Calculated properties

At the r²SCAN level, GaTiF$_7$ (P3$_1$21) shows a modulus of rigidity (G) of 26 GPa and an elastic modulus of 62 GPa.